Calculated properties

| Formula | Space group | Case | Theory | Remark | Result |
|---|---|---|---|---|---|
| Li$_{4}$CoTeO$_{6}$ (131) surface | C2, #5 | - | r2SCAN meta-GGA | may be polar | surface energy γ 0.9 J/m² |
| Hf2NbIn | Cmcm | (221) surface | r²SCAN+rVV10 | - | surface energy γ 2.1 J/m² |
| CaCd4O5 | P-6m2 | - | r2SCAN meta-GGA | - | clamped-ion permittivity ε$_{∞}$ computed with the r2SCAN functional 5.01 |
| Rb$_{4}$RuO$_{5}$ (110) surface | C2, #5 | - | r2SCAN meta-GGA | may be polar | surface energy γ 0.4 J/m² |
| Cs$_{2}$VF$_{5}$ | P4/mmm, #123 | - | HSE06 with independent particles | - | constringence from HSE06 hybrid-functional bands 73.2; ion-clamped IPA dielectric constant computed on HSE06 bands 2.15; HSE06 absorption coefficient at 193 nm 0.441 per μm |
| Zr2Co2Pb | P4/mbm | - | r2SCAN meta-GGA | - | maximum local magnetic moment 1.49 Bohr magnetons; magnetic polarization J 0.00 T; magnitude of the spin polarization at the Fermi level 0.00 %; energetic preference for ferromagnetism over the lowest-lying alternative ordering -64 meV per magnetic atom |
| AuSb | P6$_{3}$/mmc, #194 | spin-orbit: if heavy | derived from Eliashberg theory (on r²SCAN's linear response, with PBEsol's spin-orbit correction) | - | thermodynamic critical field H$_{c}$ at 0 K 27 mT |
| tetradymite-type Hf$_{2}$PTe$_{2}$ | - | - | Ziman's formula (on r²SCAN's electron-phonon coupling, with PBEsol's spin-orbit correction) | - | (1/ρ)(dρ/dT) of the phonon-limited resistivity at 300 K in r2SCAN with any SOC correction 0.355 % per K |
| Ti$_{5}$AlSb$_{2}$ (100) surface | I4/mcm, #140 | - | r2SCAN meta-GGA | - | E$_{vac}$ − E$_{F}$ 4.2 eV |
| KLiS | P6$_{3}$/mmc, #194 | - | r2SCAN meta-GGA | - | r2SCAN phonon thermal conductivity in the a direction at 300 K from Boltzmann transport theory 4.41 W/m-K; κ$_{lat}$,b (300 K, BTE, r2SCAN) 4.41 W/m-K; lattice thermal conductivity along the c axis at 300 K (BTE, r2SCAN) 2.75 W/m-K; phonon mean free path at which the normalized cumulative κ$_{L}$ reaches 0.5 (BTE with r2SCAN, T = 300 K) 11.2 nm; direction-averaged phonon thermal conductivity of the isotopically pure crystal at 300 K from the Boltzmann transport equation with r2SCAN 3.95 W/m-K; four-phonon contribution to the total scattering rate of heat-carrying phonons at 300 K (BTE, r2SCAN) 21.1 % |
| NdSeF | P4/nmm, #129 | - | r2SCAN meta-GGA | - | average volume per atom 20 Å3/atom |
| Rb$_{3}$CuO$_{2}$ | P2$_{1}$/c, #14 | - | r²SCAN+U | - | bulk modulus B$_{0}$ 29 GPa |
| ThPd | Pnma, #62 | - | r2SCAN meta-GGA | - | shear modulus μ 19 GPa; modulus of elasticity in tension 54 GPa |
| MnFeGa$_{2}$ | P4/mmm, #123 | - | r²SCAN+rVV10 | - | shear modulus μ 68 GPa; modulus of elasticity in tension 172 GPa |
| HgGa$_{2}$Se$_{3}$ (201) surface | P2$_{1}$/m, #11 | - | r2SCAN meta-GGA | - | surface energy γ 0.1 J/m² |
| huntite-type YGa3(BO3)4 | R32 | - | r2SCAN meta-GGA | - | clamped-ion permittivity ε$_{∞}$ computed with the r2SCAN functional 3.33 |